DFT results

We ran LDA on InSbNAs (P3m1) and found that its elastic constant C44 is 25.33 GPa, its Poisson's ratio (Hill average) is 0.365, its longitudinal speed of sound in a polycrystal is 4.152 km/s, its transverse speed of sound in a polycrystal is 1.914 km/s and its elastic Debye temperature is 228.8 K.
We ran PET-OMat-S (machine-learned potential) on Zr2Co2BiSb (R3m) and found that its volume is 20 Å³/atom.
We ran MACE-MPA-0 (machine-learned potential) on InSn3 (Fm-3m) (-0.8% uniaxial strain along [111]) and found that its energy relative to the unstrained cell is 0.204 meV/atom and its uniaxial stress, positive in tension is -0.302 GPa.
We ran revPBE on Nb2O5 (Cmmm) (-2.4% uniaxial strain along [100]) (remark: doubtful: it includes the strain energy of another functional's geometry) and found that its energy relative to the unstrained cell is 10.56 meV/atom.
When Fe5Co2MnPtNi (Pm) is calculated with optB86b-vdW, the density of states within about 0.2 eV of the Fermi level is 1.023 states/eV per atom, the spin polarisation near the Fermi level is -22.56 % and the largest spin moment on one atom is 2.702 μB.
When Si2GeO6 (C2) (+0.5% uniaxial strain along [010]) is calculated with optB88-vdW, the mean electron effective mass is 0.53 m_e.
We ran GFN1-xTB (tight binding) on ordered W0.75Mo0.25S2 (Imm2) (-1% biaxial strain parallel to (010)) and found that its volume is 17 Å³/atom.
When Pb2ZrTiO6 (I4/m) (+3% biaxial strain parallel to (001)) is calculated with PBEsol, the hole mass (harmonic mean over directions) is 0.603 m_e, the energy relative to the unstrained cell is 19.75 meV/atom and the mean in-plane stress, positive in tension is 7.954 GPa.
We ran PBEsol on CdZn5Se3Te3 (P3m1) and found that its formation energy is -0.5 eV/atom.
We ran r2SCAN on CsRbMnCl4 (I4mm) (ferromagnetic configuration) (remark: doubtful) and found that its mean electron effective mass is 1.41 m_e.
When Ni3In2 (R-3m) (+1.2% shear deformation between [11-20] and [1-100]) is calculated with PBEsol, the calculated band gap is 0.0 eV.
We ran HSE06 on BaSrRuTiO6 (I-4m2) and found that its largest spin moment on one atom is 1.177 μB.